Calculated properties

| Formula | Space group | Case | Functional | Remark | Result |
|---|---|---|---|---|---|
| C₂N₂TaTi₃ | R3̄m, rhombohedral | under biaxial strain of +0.75% in the (101̄0) plane | GGA-PBEsol | - | average DOS within approximately ±0.2 eV of the Fermi level 0.352 states/eV per atom; strain-induced change in total energy 2.093 meV per atom; mean in-plane stress σ∥ (positive = tensile) 4.596 GPa |
| Ag₃AuBa₂Ge₄ | P4̄m2, tetragonal | - | BEEF-vdW | - | average DOS within approximately ±0.2 eV of the Fermi level 0.538 states/eV per atom |
| 1T-MoS2 | P-3m1 | at 2 GPa | HSE | - | average DOS within approximately ±0.2 eV of the Fermi level 0.274 states/eV per atom; ⟨vF⟩ 5.130 10⁵ m/s |
| Ge₂Pb₂TiV₃ | P3m1, trigonal | - | r²SCAN | - | average DOS within approximately ±0.2 eV of the Fermi level 0.753 states/eV per atom; spin polarisation in the vicinity of the Fermi level 40.71 %; highest spin moment of any atom 1.786 μ_B |
| WSn2S6 | C2/m | - | r2SCAN+rVV10 | - | average DOS within approximately ±0.2 eV of the Fermi level 0.478 states/eV per atom |
| GeHf₂ | I4/mcm, tetragonal | under uniaxial strain of +1.5% in the [110] direction | vdW-DF3-opt1 | - | average DOS within approximately ±0.2 eV of the Fermi level 0.414 states/eV per atom; strain-induced change in total energy 2.400 meV per atom; uniaxial stress σ (positive in tension) 3.081 GPa |
| GeSbTa₆ | Pm3̄, cubic | - | OFR2 | - | average DOS within approximately ±0.2 eV of the Fermi level 0.890 states/eV per atom |
| Hf3TaC2N2 | R-3m | - | BEEF-vdW | - | average DOS within approximately ±0.2 eV of the Fermi level 0.281 states/eV per atom |
| CGaRu₃ | Pm3̄m, cubic | lattice parameters set to Co₃GaC values | HSE | - | average DOS within approximately ±0.2 eV of the Fermi level 0.393 states/eV per atom; Voigt–Reuss–Hill shear modulus 324.8 GPa; E_Hill 850.9 GPa; elastic stiffness c11 1380 GPa; elastic stiffness c12 429.9 GPa; elastic stiffness c44 250.7 GPa |
| TiCu2Ga5 | I4/mmm | +0.5% biaxial strain in the (001) plane | GGA-PBEsol | - | average DOS within approximately ±0.2 eV of the Fermi level 0.300 states/eV per atom; strain-induced change in total energy 0.268 meV per atom; mean in-plane stress σ∥ (positive = tensile) 0.609 GPa |
| CdGa₂MgPd₄ | P4/mmm, tetragonal | - | r²SCAN | - | average DOS within approximately ±0.2 eV of the Fermi level 0.369 states/eV per atom |
| Ba2NbMoO6 | Fm-3m | at 20 GPa | MS-PBEl | not the ground state | average DOS within approximately ±0.2 eV of the Fermi level 0.350 states/eV per atom; spin polarisation in the vicinity of the Fermi level 22.85 %; highest spin moment of any atom 0.374 μ_B |
| CuMg₂Ru | P4/mmm, tetragonal | under biaxial strain of +1% in the (110) plane | HISS | - | average DOS within approximately ±0.2 eV of the Fermi level 0.306 states/eV per atom; ⟨vF⟩ 6.077 10⁵ m/s; strain-induced change in total energy 1.736 meV per atom; mean in-plane stress σ∥ (positive = tensile) 1.832 GPa |
| CoCuSe₂ | P4̄m2, tetragonal | - | LDA | not the ground state | average DOS within approximately ±0.2 eV of the Fermi level 1.077 states/eV per atom; ⟨vF⟩ 2.489 10⁵ m/s; spin polarisation in the vicinity of the Fermi level -33.19 %; highest spin moment of any atom 1.590 μ_B |
| HoSe₂Tl | R3̄m, rhombohedral | - | GGA-PBEsol | doubtful | average DOS within approximately ±0.2 eV of the Fermi level 1.665 states/eV per atom |
| Cr₂Ge₂Sc | I4/mmm, tetragonal | (001) plane strained biaxially by -1.5%, remaining dimensions unchanged | GGA-PBEsol | - | average DOS within approximately ±0.2 eV of the Fermi level 0.521 states/eV per atom; highest spin moment of any atom 1.727 μ_B; strain-induced change in total energy 5.684 meV per atom; mean in-plane stress σ∥ (positive = tensile) -3.839 GPa |
| Pt₂Se₆V | P3̄m1, trigonal | lattice parameters set to VPt₂S₆ values | rev-vdW-DF2 | - | average DOS within approximately ±0.2 eV of the Fermi level 0.431 states/eV per atom; spin polarisation in the vicinity of the Fermi level 40.82 %; highest spin moment of any atom 1.151 μ_B |
| ClK₂N₂ | C2/m, monoclinic | under uniaxial strain of +1.5% in the [100] direction | v2-sregTM | - | average DOS within approximately ±0.2 eV of the Fermi level 0.533 states/eV per atom |
| PtW₃ | Pm3̄n, cubic | - | SCAN | - | average DOS within approximately ±0.2 eV of the Fermi level 0.865 states/eV per atom |
| BaCoGa6 | P4/mmm | at 10 GPa | GGA-PBEsol | - | average DOS within approximately ±0.2 eV of the Fermi level 0.412 states/eV per atom |
| Pd3NiZn2 | P4/mmm | - | GGA-PBEsol | - | average DOS within approximately ±0.2 eV of the Fermi level 0.702 states/eV per atom; spin polarisation in the vicinity of the Fermi level -48.60 %; highest spin moment of any atom 0.496 μ_B |
| Cr₅Ga₂Ti | P4̄m2, tetragonal | ε = +3% along [100], all other strain components zero | HSE | - | average DOS within approximately ±0.2 eV of the Fermi level 0.380 states/eV per atom |
| CoFeNi₂ | I4/mmm, tetragonal | under biaxial strain of -1.2% in the (001) plane | r²SCAN | - | average DOS within approximately ±0.2 eV of the Fermi level 0.527 states/eV per atom; ⟨vF⟩ 4.398 10⁵ m/s; spin polarisation in the vicinity of the Fermi level -49.94 %; highest spin moment of any atom 2.957 μ_B; strain-induced change in total energy 3.576 meV per atom; mean in-plane stress σ∥ (positive = tensile) -4.296 GPa |
| IrOY₃ | R3̄c, rhombohedral | - | GGA-PBEsol | - | average DOS within approximately ±0.2 eV of the Fermi level 0.811 states/eV per atom |
| PtCu3 | Pm-3m | +2% biaxial strain in the (110) plane | LDA | - | average DOS within approximately ±0.2 eV of the Fermi level 0.448 states/eV per atom |
| SrMg2Au2Pb2 | R-3m | on the lattice of SrMg2Au2Sn2 | rSCAN | - | average DOS within approximately ±0.2 eV of the Fermi level 0.285 states/eV per atom |
| Ta (tantalum) | Fd3̄m, cubic | - | HSE | - | average DOS within approximately ±0.2 eV of the Fermi level 0.674 states/eV per atom |
| NbC₂ (niobium dicarbide) | P6/mmm, hexagonal | lattice parameters set to NbB₂ values | GGA-PBEsol | - | average DOS within approximately ±0.2 eV of the Fermi level 0.507 states/eV per atom; ⟨vF⟩ 7.635 10⁵ m/s |
| CdRh₇ | Fm3̄m, cubic | - | GGA-PBEsol | - | average DOS within approximately ±0.2 eV of the Fermi level 1.226 states/eV per atom; Voigt–Reuss–Hill shear modulus 130.9 GPa; E_Hill 335.9 GPa; elastic stiffness c11 377.3 GPa; elastic stiffness c12 198.4 GPa; elastic stiffness c44 168.9 GPa |
| AuIn₅Sc | P4/mmm, tetragonal | under uniaxial strain of -3% in the [001] direction | LDA | - | average DOS within approximately ±0.2 eV of the Fermi level 0.465 states/eV per atom |
| GaHfNiPd | F4̄3m, cubic | - | HSE | - | average DOS within approximately ±0.2 eV of the Fermi level 0.467 states/eV per atom; ⟨vF⟩ 5.157 10⁵ m/s |
| Ni2S | Cmcm | - | optB88-vdW | - | average DOS within approximately ±0.2 eV of the Fermi level 0.993 states/eV per atom |